- Ti5NbCN5 (P3m1), neutral N vacancy (site 5 of 5), 48-atom cell, from the pure elements: LDA (remark: doubtful: it includes the strain energy of another functional's geometry) defect formation enthalpy ΔHf 3.40 eV
- Sn₅Ge₃Si₄ (P1), neutral germanium vacancy (VGe) (next to 2 Si and 2 Sn), 24 atoms per supercell, pure elements as reference: LAK (remark: doubtful) defect formation enthalpy ΔHf 1.30 eV
- ordered Ta₀.₅Nb₀.₅C (P31m), neutral niobium-on-tantalum antisite (NbTa) (3-fold site), 36 atoms per supercell, pure elements as reference: PET-MAD-S 1.6 (machine-learned potential) defect formation enthalpy ΔHf -0.14 eV
- CuNi₃Sn₂Sb (Cm), neutral copper vacancy (VCu), 35 atoms per supercell, pure elements as reference: HSE06 (remark: doubtful: it includes the strain energy of another functional's geometry) defect formation enthalpy ΔHf 0.69 eV
- IrZnGa₄ (I4/mcm), neutral zinc vacancy (VZn), 24 atoms per supercell, pure elements as reference: MACE-MPA-0 (machine-learned potential) defect formation enthalpy ΔHf 0.78 eV
- HfZrGe₂As₂ (P4mm), neutral arsenic vacancy (VAs) (9-fold site), 24 atoms per supercell, pure elements as reference: r²SCAN+rVV10 defect formation enthalpy ΔHf 2.52 eV
- LaScPd₂ (P4/mmm), neutral lanthanum vacancy (VLa), 32 atoms per supercell, pure elements as reference: HSE06 (remark: doubtful: it includes the strain energy of another functional's geometry) defect formation enthalpy ΔHf 0.56 eV
- GaAlPAs (P3m1), neutral aluminum-on-phosphorus antisite (AlP), 36 atoms per supercell, pure elements as reference: PBEsol (remark: doubtful) defect formation enthalpy ΔHf 3.76 eV
- Ta₃Ti₂VC₆ (P1̄), neutral hydrogen at an interstitial site (Hᵢ), 24 atoms per supercell, pure elements as reference: HSE06 (remark: doubtful: it includes the strain energy of another functional's geometry) defect formation enthalpy ΔHf 1.23 eV
- MgZn₆Te₇ (R3m), neutral native tellurium interstitial (Teᵢ), 42 atoms per supercell, pure elements as reference: mBEEF (remark: doubtful: it includes the strain energy of another functional's geometry) defect formation enthalpy ΔHf 1.91 eV
- Ta₅CN₄ (P6̄m2), neutral tantalum vacancy (VTa) (site 1 of 3), 40 atoms per supercell, pure elements as reference: PBEsol defect formation enthalpy ΔHf 4.32 eV
- SrTaIr (P4/nmm), neutral Sr-on-Ta antisite, 24-atom cell, from the pure elements: PET-OMat-S (machine-learned potential) defect formation enthalpy ΔHf 1.99 eV
- Ca₄Sb₂S (I4̄2d), neutral sulfur vacancy (VS), 28 atoms per supercell, pure elements as reference: AM05 (remark: doubtful: it includes the strain energy of another functional's geometry) defect formation enthalpy ΔHf 4.51 eV
- Rh₂CuAgAl₈ (P1̄), neutral oxygen at an interstitial site (Oᵢ), 24 atoms per supercell, pure elements as reference: MACE-MPA-0 (machine-learned potential) defect formation enthalpy ΔHf -3.15 eV
- Y₂ScAlN₄ (I4̄), neutral scandium-on-yttrium antisite (ScY) (site 1 of 2), 40 atoms per supercell, pure elements as reference: HSE06 (remark: doubtful: it includes the strain energy of another functional's geometry) defect formation enthalpy ΔHf -0.34 eV
- NiAg8 (I4/mmm), neutral O interstitial, 27-atom cell, from the pure elements: PBEsol defect formation enthalpy ΔHf 0.14 eV
- Y₄ZnGa₃ (Pmm2), neutral zinc-on-yttrium antisite (ZnY) (next to 6 Ga and 1 Zn), 32 atoms per supercell, pure elements as reference: r²SCAN defect formation enthalpy ΔHf 2.11 eV
- HfTi5N4 (P-1), neutral Ti vacancy (site 3 of 3), 30-atom cell, from the pure elements: r²SCAN+SOC (remark: doubtful: it includes the strain energy of another functional's geometry) defect formation enthalpy ΔHf 3.25 eV
- IrRhCuSi (F-43m), neutral Si vacancy, 32-atom cell, from the pure elements: r²SCAN+SOC defect formation enthalpy ΔHf 3.79 eV
- Mg2Hf2Ti (I4/mmm), neutral Hf vacancy, 25-atom cell, from the pure elements: PBEsol defect formation enthalpy ΔHf 2.18 eV
- Ti₃AuH₃ (Pm3̄n), neutral gold vacancy (VAu), 28 atoms per supercell, pure elements as reference: PBEsol defect formation enthalpy ΔHf 3.76 eV
- Ga₃SiCN₃ (Pm), neutral nitrogen-on-gallium antisite (NGa) (site 1 of 3), 32 atoms per supercell, pure elements as reference: MS-B86bl (remark: doubtful: it includes the strain energy of another functional's geometry) defect formation enthalpy ΔHf 6.58 eV
- CaMgTi₂O₆ (R3), neutral oxygen vacancy (VO) (4-fold site), 40 atoms per supercell, pure elements as reference: optB86b-vdW (remark: doubtful: it includes the strain energy of another functional's geometry) defect formation enthalpy ΔHf 5.96 eV
- Ta₃NbTi₂C₆ (P3m1), neutral titanium vacancy (VTi) (site 1 of 2), 48 atoms per supercell, pure elements as reference: PET-OMAD-S (machine-learned potential) defect formation enthalpy ΔHf 6.93 eV